First-principles data

crystal & space group & theory & result \\
\hline
MnSO4·4H2O & P21/c & r2SCAN+U+rVV10 & electron density-of-states effective mass 0.51 mₑ; electron effective density of states (Nc) at 300 K 9e+18 cm⁻³; energy distance to the next-lowest conduction band with the same spin orientation 0.69 eV; effective mass of holes 15 mₑ; m*$_{DOS}$,h 12 mₑ; valence-band effective DOS at 300 K 1e+21 cm⁻³ \\
monoclinic K$_3$NpO$_4$(O$_2$) & P2$_1$/c & r²SCAN & electron density-of-states effective mass 30 mₑ; electron effective density of states (Nc) at 300 K 4e+21 cm⁻³; spacing of the two lowest CBs 0.00 eV; effective mass of holes 2.5 mₑ; m*$_{DOS}$,h 6.5 mₑ; valence-band effective DOS at 300 K 4.2e+20 cm⁻³ \\
ZnOs2O6 & P42/mnm & r²SCAN & electron density-of-states effective mass 1.4 mₑ; electron effective density of states (Nc) at 300 K 4.3e+19 cm⁻³; energy distance to the next-lowest conduction band with the same spin orientation 0.19 eV; effective mass of holes 2.6 mₑ; m*$_{DOS}$,h 9.7 mₑ; valence-band effective DOS at 300 K 7.6e+20 cm⁻³ \\
trigonal RbZnSbBr$_6$ & P312 & r2SCAN+rVV10 & electron density-of-states effective mass 2.1 mₑ; electron effective density of states (Nc) at 300 K 7.5e+19 cm⁻³; spacing of the two lowest CBs 0.23 eV; effective mass of holes 13 mₑ; m*$_{DOS}$,h 20 mₑ; valence-band effective DOS at 300 K 2.2e+21 cm⁻³ \\
tetragonal TlAg$_2$AlSe$_4$ & I$\bar{4}$ & r2SCAN+rVV10 & electron density-of-states effective mass 0.085 mₑ; electron effective density of states (Nc) at 300 K 6.2e+17 cm⁻³; spacing of the two lowest CBs 2.52 eV; effective mass of holes 1.1 mₑ; m*$_{DOS}$,h 2.9 mₑ; valence-band effective DOS at 300 K 1.2e+20 cm⁻³ \\
orthorhombic KLiY$_2$Se$_4$ & Cmcm & r2SCAN+rVV10 & electron density-of-states effective mass 0.73 mₑ; electron effective density of states (Nc) at 300 K 1.6e+19 cm⁻³; spacing of the two lowest CBs 0.00 eV; effective mass of holes 0.98 mₑ; m*$_{DOS}$,h 1.5 mₑ; valence-band effective DOS at 300 K 4.6e+19 cm⁻³ \\
tetragonal Rb$_5$AuO$_2$S & P4/mmm & r2SCAN+rVV10 & electron density-of-states effective mass 1.6 mₑ; electron effective density of states (Nc) at 300 K 5.2e+19 cm⁻³; spacing of the two lowest CBs 2.05 eV; effective mass of holes 2.7 mₑ; m*$_{DOS}$,h 7.1 mₑ; valence-band effective DOS at 300 K 4.7e+20 cm⁻³ \\
orthorhombic Li$_4$PoO$_4$ & Cmcm & r²SCAN & electron density-of-states effective mass 2.1 mₑ; electron effective density of states (Nc) at 300 K 7.9e+19 cm⁻³; spacing of the two lowest CBs 0.20 eV; effective mass of holes 1.8 mₑ; m*$_{DOS}$,h 1.8 mₑ; valence-band effective DOS at 300 K 6.2e+19 cm⁻³ \\
monoclinic Ag$_2$RuO$_2$F$_4$ & C2/m & r2SCAN+rVV10 & electron density-of-states effective mass 4.4 mₑ; electron effective density of states (Nc) at 300 K 2.3e+20 cm⁻³; spacing of the two lowest CBs 0.12 eV; effective mass of holes 2.6 mₑ; m*$_{DOS}$,h 8.1 mₑ; valence-band effective DOS at 300 K 5.8e+20 cm⁻³ \\
monoclinic C$_6$H$_6$BClO$_2$ & P2$_1$/c & r2SCAN+rVV10 & electron density-of-states effective mass 3.8 mₑ; electron effective density of states (Nc) at 300 K 1.9e+20 cm⁻³; spacing of the two lowest CBs 0.03 eV; effective mass of holes 13 mₑ; m*$_{DOS}$,h 9.6 mₑ; valence-band effective DOS at 300 K 7.5e+20 cm⁻³ \\
maghrebite (MgAl$_2$(AsO$_4$)$_2$(OH)$_2$·8H$_2$O) & - & r²SCAN & electron density-of-states effective mass 0.51 mₑ; electron effective density of states (Nc) at 300 K 9.2e+18 cm⁻³; spacing of the two lowest CBs 1.20 eV; effective mass of holes 6.7 mₑ; m*$_{DOS}$,h 5.9 mₑ; valence-band effective DOS at 300 K 3.6e+20 cm⁻³ \\
monoclinic YbIrF$_7$ & P2$_1$ & r²SCAN & electron density-of-states effective mass 16 mₑ; electron effective density of states (Nc) at 300 K 1.6e+21 cm⁻³; energy distance to the next-lowest conduction band with the same spin orientation 0.00 eV; E$_{CBM}$(opposite spin) − E$_{CBM}$ 2.76 eV; effective mass of holes 28 mₑ; m*$_{DOS}$,h 10 mₑ \\
scheelite-type sodium bismuth tungstate & I$\bar{4}$ & r²SCAN & electron density-of-states effective mass 4.9 mₑ; electron effective density of states (Nc) at 300 K 2.7e+20 cm⁻³; spacing of the two lowest CBs 0.74 eV; effective mass of holes 1.8 mₑ; m*$_{DOS}$,h 3.8 mₑ; valence-band effective DOS at 300 K 1.8e+20 cm⁻³ \\
triclinic C$_9$H$_{13}$N$_5$O$_3$ & P$\bar{1}$ & r2SCAN+rVV10 & electron density-of-states effective mass 7.3 mₑ; electron effective density of states (Nc) at 300 K 5e+20 cm⁻³; spacing of the two lowest CBs 0.26 eV; effective mass of holes 13 mₑ; m*$_{DOS}$,h 9.8 mₑ; valence-band effective DOS at 300 K 7.7e+20 cm⁻³ \\
BaCoF5 & C2/m & r2SCAN+U & electron density-of-states effective mass 32 mₑ; electron effective density of states (Nc) at 300 K 4.6e+21 cm⁻³; energy distance to the next-lowest conduction band with the same spin orientation 0.15 eV; effective mass of holes 13 mₑ; m*$_{DOS}$,h 19 mₑ; valence-band effective DOS at 300 K 2.1e+21 cm⁻³ \\
NaMgUBr6 & P-31c, No. 163 & r2SCAN+U & electron density-of-states effective mass 6.0 mₑ; electron effective density of states (Nc) at 300 K 3.7e+20 cm⁻³; energy distance to the next-lowest conduction band with the same spin orientation 0.00 eV; E$_{CBM}$(opposite spin) − E$_{CBM}$ 0.27 eV; m*$_{DOS}$,h 31 mₑ; valence-band effective DOS at 300 K 4.4e+21 cm⁻³ \\
orthorhombic LiNd$_4$AuO$_8$ & Cmmm & r²SCAN & electron density-of-states effective mass 3.2 mₑ; electron effective density of states (Nc) at 300 K 1.5e+20 cm⁻³; spacing of the two lowest CBs 2.77 eV; effective mass of holes 2.9 mₑ; m*$_{DOS}$,h 5.3 mₑ; valence-band effective DOS at 300 K 3.1e+20 cm⁻³ \\
triclinic MnTi$_3$Sb$_2$(PO$_4$)$_6$ & P1 & r2SCAN+U & electron density-of-states effective mass 12 mₑ; electron effective density of states (Nc) at 300 K 1.1e+21 cm⁻³; energy distance to the next-lowest conduction band with the same spin orientation 0.17 eV; E$_{CBM}$(opposite spin) − E$_{CBM}$ 0.19 eV; effective mass of holes 36 mₑ; m*$_{DOS}$,h 8.9 mₑ \\
trigonal Ba$_3$YFe$_2$O$_9$ & P3m1 & r2SCAN+U & electron density-of-states effective mass 6.5 mₑ; electron effective density of states (Nc) at 300 K 4.1e+20 cm⁻³; energy distance to the next-lowest conduction band with the same spin orientation 0.13 eV; E$_{CBM}$(opposite spin) − E$_{CBM}$ 0.48 eV; effective mass of holes 8.3 mₑ; m*$_{DOS}$,h 9.2 mₑ \\
Rb2SiTe3 & C2/m & r2SCAN+rVV10 & electron density-of-states effective mass 0.91 mₑ; electron effective density of states (Nc) at 300 K 2.2e+19 cm⁻³; spacing of the two lowest CBs 1.09 eV; effective mass of holes 1.3 mₑ; m*$_{DOS}$,h 1.3 mₑ; valence-band effective DOS at 300 K 3.7e+19 cm⁻³ \\
rhombohedral silver indium selenide (AgInSe$_2$) & R$\bar{3}$m & HSE06+SOC & electron density-of-states effective mass 0.87 mₑ; electron effective density of states (Nc) at 300 K 2e+19 cm⁻³; effective mass of holes 0.40 mₑ; effective mass of holes m$_h$ along the lowest-mass direction 0.28 mₑ; m$_h$* in the heaviest direction 0.52 mₑ; m*$_{DOS}$,h 3.8 mₑ \\
orthorhombic K$_3$OsH$_7$ & Fmm2 & r²SCAN & electron density-of-states effective mass 0.83 mₑ; electron effective density of states (Nc) at 300 K 1.9e+19 cm⁻³; spacing of the two lowest CBs 0.38 eV; effective mass of holes 16 mₑ; m*$_{DOS}$,h 22 mₑ; valence-band effective DOS at 300 K 2.5e+21 cm⁻³ \\
orthorhombic yttrium borate (YBO$_3$) & Pnma & r²SCAN & electron density-of-states effective mass 0.70 mₑ; electron effective density of states (Nc) at 300 K 1.5e+19 cm⁻³; spacing of the two lowest CBs 0.03 eV; effective mass of holes 1.8 mₑ; m*$_{DOS}$,h 2.2 mₑ; valence-band effective DOS at 300 K 8.2e+19 cm⁻³ \\
monoclinic CsKMnBr$_4$ & P2$_1$/m & r2SCAN+U+rVV10 & electron density-of-states effective mass 0.45 mₑ; electron effective density of states (Nc) at 300 K 7.5e+18 cm⁻³; energy distance to the next-lowest conduction band with the same spin orientation 0.19 eV; effective mass of holes 1.5 mₑ; m*$_{DOS}$,h 4.7 mₑ; valence-band effective DOS at 300 K 2.6e+20 cm⁻³ \\